Crystal & Space group & Theory & Result \\
\hline
Cd1 Cl3 Ga1 & #62 & r²SCAN+rVV10 & Cl 3p-band center vs. VBM (occupied states) -2.82 eV \\
SrPd2AsH & Cmcm & r2SCAN meta-GGA & unscreened Drude plasma frequency ħω_p 3.55 eV; smallest eigenvalue of the unscreened plasma frequency tensor 2.61 eV; first (lowest) plasmon energy 13.82 eV; solar absorptance at zero transmittance 57 %; visible light transmittance of a 10 nm film 48 %; hyperbolic bandwidth 0.00 eV \\
Cu3 Mo1 Te4 & #215 & r²SCAN+rVV10 & N(EF) with SOC 0.38 per eV per atom \\
CsBa2NpO5 & Immm & r²SCAN shifted to the HSE06 gap & refractive index extrapolated to infinite wavelength 1.90; high-frequency dielectric constant ε∞ 3.62; 589 nm refractive index 1.94; Δn(λ → ∞) 0.089; optical anisotropy Δn (589 nm) 0.093; Abbe number 34 \\
Au6 Hf1 Nb1 & #12 & r2SCAN meta-GGA & interband ε2 at 0.5 eV 70; interband ε2 at 0.75 eV 42; interband ε2 at 1 eV 31; interband ε2 at 1.25 eV 24; interband ε2 at 1.5 eV 21; interband ε2 at 2 eV 16 \\
Bi1 Cs1 F6 Zn1 & #163 & r2SCAN meta-GGA & effective mass of electrons in the (001) plane 1.0 m₀; electron effective mass along [001] 1.3 m₀ \\
SbI3Br2Cl6 & P-1 & r²SCAN+rVV10 & effective mass of holes at an angle of 4° to [1−10] 1.3 m₀; effective mass of holes at an angle of 14° to [110] 5.9 m₀; valence-band hole effective mass at an angle of 14° to the reciprocal axis c* 12 m₀ \\
V3RhC & C2/m & r2SCAN meta-GGA & DOS at the Fermi level 0.83 per eV per atom \\
Ce1 Rh1 Sb1 & #62 & r2SCAN meta-GGA & mean Bader effective charge QB of Ce 1.47 e; mean Bader effective charge QB of Rh -0.99 e; mean Bader effective charge QB of Sb -0.47 e \\
Tl3MgCd2F9 & P-3m1 & r2SCAN meta-GGA & electric field gradient Vzz at Mg 0.082 ×10²¹ V/m²; asymmetry parameter of the electric field gradient at Mg 0.00; magnitude of e²qQ/h at the Mg site 0.395 MHz; maximum magnesium nuclear quadrupole resonance (NQR) frequency 0.118 MHz; electric field gradient Vzz at Cd -0.24 ×10²¹ V/m²; asymmetry parameter of the electric field gradient at Cd 0.00 \\
MgPdAgAl & F-43m & r2SCAN meta-GGA & unscreened Drude plasma frequency ħω_p 8.23 eV; first (lowest) plasmon energy 2.36 eV; width Δ(ħω) of the transparency band above the plasmon 0.00 eV; plasmonic figure of merit −ε′/ε″ at 633 nm 4.0; solar absorptance at zero transmittance 23 %; visible light transmittance of a 10 nm film 68 % \\
MgSO4·5H2O & #2 & HSE06 hybrid DFT & calculated direct band gap 7.11 eV; calculated band-gap energy (incl. SOC) 7.10 eV \\
Co1 Ni1 Pt1 Rh1 & #119 & r2SCAN meta-GGA & interband ε2 at 3 eV 15; interband ε2 at 5 eV 5.6 \\
Au4 Ga1 La5 & #123 & r2SCAN meta-GGA & unscreened Drude plasma frequency ħω_p 4.14 eV; smallest eigenvalue of the unscreened plasma frequency tensor 3.48 eV; first (lowest) plasmon energy 11.67 eV; plasmonic figure of merit −ε′/ε″ at 633 nm 0.39; solar absorptance at zero transmittance 37 %; visible light transmittance of a 10 nm film 30 % \\
gamma-iron disilicide & - & r2SCAN meta-GGA & Fe 3d contribution to N(EF) in states per eV per Fe atom 1.53; Si 3p contribution to N(EF) in states per eV per Si atom 0.27 \\
Na4 Pb1 Se6 Si2 & #5 & r²SCAN+rVV10 & effective mass of holes at an angle of 12° to [101] 0.61 m₀; effective hole mass parallel to b 1.9 m₀; effective mass of holes at an angle of 18° to [10−1] 2.5 m₀ \\